| Crystal | Symmetry | Theory | Result |
|---|---|---|---|
| Ca4S3OCl4 | C2 | HSE06+D3 | density 2.519 g/cm³; mean distance to the nearest neighbour 2.396 Å; lattice constant a 17.17 Å; lattice constant b 4.865 Å; lattice constant c 7.034 Å; β of the conventional cell 111.6 ° |
| TaCs2Br4I2 | I4/mmm | DFT (r2SCAN) | density 4.867 g/cm³; mean distance to the nearest neighbour 2.926 Å; lattice constant a 7.930 Å; lattice constant c 11.07 Å; mean distance from Br to its nearest neighbour 2.567 Å |
| La2Y4Li5Ag | I4/mmm | DFT (r2SCAN) | density 4.030 g/cm³; mean distance to the nearest neighbour 3.227 Å; lattice constant a 5.234 Å; lattice constant c 23.34 Å; mean distance from Ag to its 13 nearest neighbours 3.374 Å; mean distance from Li to its 13 nearest neighbours 3.444 Å |
| Hf10ZrTiSn4Ge2 | Imm2 | DFT (r2SCAN) | density 11.25 g/cm³; mean distance to the nearest neighbour 2.804 Å; lattice constant a 7.595 Å; lattice constant b 13.08 Å; lattice constant c 7.561 Å; mean distance from Zr to its 12 nearest neighbours 3.095 Å |
| Ta4GaTeSe3S4 | R3m | DFT (r2SCAN) | density 7.445 g/cm³; mean distance to the nearest neighbour 2.419 Å; lattice constant a 7.365 Å; lattice constant c 18.32 Å; mean distance from Te to its nearest neighbour 2.553 Å; mean distance from Se to its nearest neighbour 2.410 Å |
| Al6AuAg7 | Amm2 | DFT-PBEsol | density 8.209 g/cm³; mean distance to the nearest neighbour 2.698 Å; lattice constant a 4.787 Å; lattice constant b 4.788 Å; lattice constant c 19.66 Å; mean distance from Au to its 10 nearest neighbours 2.800 Å |
| Rb2Cs2OBr2 | I4/mmm | hybrid DFT (HSE06) | density 3.640 g/cm³; mean distance to the nearest neighbour 3.034 Å; lattice constant a 5.551 Å; lattice constant c 18.14 Å; mean distance from Rb to its nearest neighbour 2.776 Å; mean distance from Cs to its nearest neighbour 2.767 Å |
| ordered MgZn0.5Cd1.5Hf | Fmmm | DFT (r2SCAN) | density 8.446 g/cm³; mean distance to the nearest neighbour 2.948 Å; lattice constant a 7.320 Å; lattice constant b 9.246 Å; lattice constant c 9.390 Å; mean distance from Zn to its 14 nearest neighbours 3.157 Å |
| Zr3TiCd2Au2 | P21/m | DFT (r2SCAN) | density 9.679 g/cm³; mean distance to the nearest neighbour 2.886 Å; lattice constant a 6.399 Å; lattice constant b 3.382 Å; lattice constant c 14.91 Å; β of the conventional cell 90.08 ° |
| Au4Y3LaGe4 | C2/m | DFT (r2SCAN) | density 9.337 g/cm³; mean distance to the nearest neighbour 2.734 Å; lattice constant a 17.52 Å; lattice constant b 4.397 Å; lattice constant c 7.605 Å; β of the conventional cell 115.7 ° |
| ordered MgS0.2Te0.8 | Imm2 | hybrid DFT (HSE06) | density 3.546 g/cm³; mean distance to the nearest neighbour 2.661 Å; lattice constant a 4.444 Å; lattice constant b 22.38 Å; lattice constant c 6.252 Å; mean distance from Te to its 4 nearest neighbours 2.783 Å |
| Cs3RbMg4P4 | I4mm | hybrid DFT (HSE06) | density 3.372 g/cm³; mean distance to the nearest neighbour 2.944 Å; lattice constant a 6.368 Å; lattice constant c 17.13 Å; mean distance from Cs to its 18 nearest neighbours 4.023 Å; mean distance from Rb to its 18 nearest neighbours 3.986 Å |
| ordered CsMg0.5Cd0.5Sb0.25As0.75 | Fmm2 | DFT (r2SCAN) | density 4.845 g/cm³; mean distance to the nearest neighbour 3.085 Å; lattice constant a 9.422 Å; lattice constant b 9.460 Å; lattice constant c 17.71 Å; mean distance from As to its 4 nearest neighbours 2.787 Å |
| RhIrRuZr | Pmmm | DFT (r2SCAN) | density 13.19 g/cm³; mean distance to the nearest neighbour 2.774 Å; mean distance from Ir to its 12 nearest neighbours 2.789 Å; mean distance from Rh to its 12 nearest neighbours 2.789 Å |
| SnTiHf2Te6S2 | P2/m | r²SCAN+D3(BJ) | density 6.454 g/cm³; mean distance to the nearest neighbour 2.679 Å; lattice constant a 9.276 Å; lattice constant b 3.830 Å; lattice constant c 9.799 Å; β of the conventional cell 90.17 ° |
| Ag3Cu2Rh4 | Immm | DFT (r2SCAN) | density 10.98 g/cm³; mean distance to the nearest neighbour 2.661 Å; lattice constant a 3.813 Å; lattice constant b 8.148 Å; lattice constant c 8.398 Å; mean distance from Cu to its 12 nearest neighbours 2.726 Å |
| Mn2Rh2CoIrSi2 | P-4m2 | DFT (r2SCAN) | density 10.15 g/cm³; mean distance to the nearest neighbour 2.528 Å; mean distance from Co to its 8 nearest neighbours 2.520 Å; mean distance from Ir to its 8 nearest neighbours 2.578 Å |
| Ti2HfTe2Se4 | C2/c | r²SCAN+D3(BJ) | density 6.242 g/cm³; mean distance to the nearest neighbour 2.618 Å; lattice constant a 6.392 Å; lattice constant b 11.04 Å; lattice constant c 12.74 Å; β of the conventional cell 90.74 ° |
| Cu3Ni3Sb2 | Fmmm | DFT (r2SCAN) | density 9.468 g/cm³; mean distance to the nearest neighbour 2.622 Å; lattice constant a 7.287 Å; lattice constant b 7.545 Å; lattice constant c 7.786 Å; mean distance from Ni to its 12 nearest neighbours 2.666 Å |
| Gd3ScCu16Ga4 | P-43m | DFT-PBEsol | density 8.800 g/cm³; mean distance to the nearest neighbour 2.568 Å; lattice constant a 6.993 Å; mean distance from Gd to its 16 nearest neighbours 2.951 Å; mean distance from Sc to its 16 nearest neighbours 2.877 Å |
| Bi2La8AsP3Te2 | C2/m | DFT (r2SCAN) | density 6.387 g/cm³; mean distance to the nearest neighbour 3.104 Å; lattice constant a 15.40 Å; lattice constant b 8.890 Å; lattice constant c 9.022 Å; β of the conventional cell 124.7 ° |
| ordered Ti3Mo0.5W0.5Fe2 | I4/mmm | DFT (r2SCAN) | density 7.927 g/cm³; mean distance to the nearest neighbour 2.594 Å; lattice constant a 4.230 Å; lattice constant c 18.51 Å; mean distance from Mo to its 14 nearest neighbours 2.859 Å; mean distance from W to its 14 nearest neighbours 2.858 Å |
| LuLa3O6 | Cm | hybrid DFT (HSE06) | density 7.344 g/cm³; mean distance to the nearest neighbour 2.305 Å; lattice constant a 13.65 Å; lattice constant b 3.904 Å; lattice constant c 6.564 Å; β of the conventional cell 117.2 ° |
| LaY3O6 | R-3 | DFT (r2SCAN) | density 5.261 g/cm³; mean distance to the nearest neighbour 2.247 Å; lattice constant a 9.717 Å; lattice constant c 11.62 Å; mean distance from La to its 6 nearest neighbours 2.379 Å |
| Mn2FeCo5Ni12 | Pm | DFT (r2SCAN) | density 8.828 g/cm³; mean distance to the nearest neighbour 2.452 Å; lattice constant a 7.881 Å; lattice constant b 3.504 Å; lattice constant c 7.933 Å; β of the conventional cell 90.52 ° |
| V3NbAs4Te4 | C2 | DFT (r2SCAN) | density 7.207 g/cm³; mean distance to the nearest neighbour 2.660 Å; lattice constant a 6.479 Å; lattice constant b 12.47 Å; lattice constant c 6.484 Å; β of the conventional cell 111.7 ° |
| Au4NpLaGe4 | Cmmm | DFT-PBEsol | density 12.34 g/cm³; mean distance to the nearest neighbour 2.644 Å; lattice constant a 6.115 Å; lattice constant b 10.43 Å; lattice constant c 6.135 Å; mean distance from Np to its 16 nearest neighbours 3.334 Å |
| GaInCoY2 | Cm | DFT-PBEsol | density 6.620 g/cm³; mean distance to the nearest neighbour 2.641 Å; lattice constant a 11.12 Å; lattice constant b 3.733 Å; lattice constant c 11.03 Å; β of the conventional cell 112.5 ° |
| Sn3Cr6NbGe3 | P3m1 | DFT (r2SCAN) | density 8.274 g/cm³; mean distance to the nearest neighbour 2.596 Å; lattice constant a 5.115 Å; lattice constant c 8.671 Å; mean distance from Ge to its 6 nearest neighbours 2.622 Å; mean distance from Sn to its 6 nearest neighbours 2.642 Å |
| Cr2NbS6 | C2/m | r²SCAN+rVV10 | density 3.910 g/cm³; mean distance to the nearest neighbour 2.378 Å; lattice constant a 12.61 Å; lattice constant b 3.410 Å; lattice constant c 7.990 Å; β of the conventional cell 105.7 ° |
| Ni4TiZr2Si4 | Imm2 | DFT (r2SCAN) | density 6.370 g/cm³; mean distance to the nearest neighbour 2.410 Å; lattice constant a 3.790 Å; lattice constant b 6.367 Å; lattice constant c 12.48 Å; mean distance from Ti to its 6 nearest neighbours 2.716 Å |
| GaAlGe2O7 | Cc | DFT (r2SCAN) | density 4.528 g/cm³; mean distance to the nearest neighbour 1.750 Å; lattice constant a 7.206 Å; lattice constant b 7.888 Å; lattice constant c 9.792 Å; β of the conventional cell 111.1 ° |